| formula | symmetry | system | method | remark | result |
|---|---|---|---|---|---|
| Zr5Sb3 | P63/mcm, no. 193 | - | TPSS | - | average DOS within approximately ±0.4 eV of the Fermi level 0.864 states/eV per atom |
| CoNi3Cu2Al6 | Amm2, no. 38 | Pb dopant on an Al site (next to 6 Al, 2 Cu and 6 Ni), 1 of 12 replaced | SOGGA | - | average DOS within approximately ±0.4 eV of the Fermi level 0.376 states/eV per atom |
| Ta2CrMn8Al | P3m1, no. 156 | neutral vacancy on the Ta sublattice (next to 3 Al, 12 Mn and 1 Ta), 36 atoms/cell | r²SCAN+rVV10 | doubtful | average DOS within approximately ±0.4 eV of the Fermi level 0.895 states/eV per atom; spin polarization ratio near the Fermi energy 5.71 %; total magnetic moment per cell 17.67 μB; maximum atom-resolved spin moment 2.757 μB |
| Mg2RuPt9 | P4/mmm | Co substituting for Ru, 1 in 4 | r2SCAN | doubtful: the cells may be in different spin or electronic states, so their differences needn't come from the stated change | average DOS within approximately ±0.4 eV of the Fermi level 0.733 states/eV per atom; total magnetic moment per cell 11.25 μB |
| post-perovskite CaIrO3 | - | Bi dopant on an Ir site, 1 of 6 replaced | BLYP | - | average DOS within approximately ±0.4 eV of the Fermi level 0.455 states/eV per atom |
| Mg4Pt2PdAg | R-3m, no. 166 | neutral Pd-on-Mg antisite (14-fold site), 32 atoms/cell | HSE06 | - | average DOS within approximately ±0.4 eV of the Fermi level 0.266 states/eV per atom |
| NiB | Cmcm, no. 63 | Sn dopant on a Ni site, 1 of 12 replaced | r2SCAN | - | average DOS within approximately ±0.4 eV of the Fermi level 0.404 states/eV per atom |
| TaWMo3S10 | Cm | - | LDA | - | average DOS within approximately ±0.4 eV of the Fermi level 0.241 states/eV per atom |
| Ca2Pt3NiGe4 | C222, no. 21 | Pb dopant on a Ge site (site 2 of 3), 1 of 12 replaced | BEEF-vdW | - | average DOS within approximately ±0.4 eV of the Fermi level 0.524 states/eV per atom |
| Hf2RuAl3 | P63/mmc | - | BEEF-vdW | - | average DOS within approximately ±0.4 eV of the Fermi level 0.763 states/eV per atom |
| Sc5Sb4Bi | Immm, no. 71 | neutral vacancy on the Sc sublattice (site 1 of 3), 30 atoms/cell | rMS-RPBEl | - | average DOS within approximately ±0.4 eV of the Fermi level 0.333 states/eV per atom |
| Zr3Se2Te4 | P-3m1, no. 164 | Bi dopant on a Zr site (next to 6 Te), 1 of 12 replaced | MGGAC | - | average DOS within approximately ±0.4 eV of the Fermi level 0.218 states/eV per atom |
| TaNb4Se2S2 | C2/m | - | HSE06 | - | average DOS within approximately ±0.4 eV of the Fermi level 0.392 states/eV per atom |
| anti-ThCr2Si2-type La2BiO2 | - | Cd dopant on a Bi site, 1 of 5 replaced | PBEsol | - | average DOS within approximately ±0.4 eV of the Fermi level 0.232 states/eV per atom |
| PdCuSn4 | Fmmm, no. 69 | neutral Cu-on-Sn antisite, 24 atoms/cell | HISS | - | average DOS within approximately ±0.4 eV of the Fermi level 0.329 states/eV per atom |
| Y5Ni2Bi | Fmmm, no. 69 | neutral Ni interstitial, 32 atoms/cell | vdW-DF2 | - | average DOS within approximately ±0.4 eV of the Fermi level 0.996 states/eV per atom |